Simulation summary

Within HSE06 ΔSCF on r²SCAN+rVV10 geometries, a surface Hf atom (bonded to 4 O, 2 F and H, and to C of the adsorbate; 1.0 Å below the adsorbate-free surface's top heavy atom) beside intact adsorbed ZnEt2 on fluorinated monoclinic HfO2(001) surface with 7.6 bridging F atoms per nm² (coverage 0.95 per nm²) (remark: its lab check passed, but had no case like this; one of several forms of this termination; the surface is metastable, as it has a lower form; its calibration, in a metal, may not carry over; less sure for a transition metal in a compound) is found to have a Hf 4f7/2 BE (vs. E_vac of the adsorbate-free surface, one-point calibration to experiment) of 22.80 eV.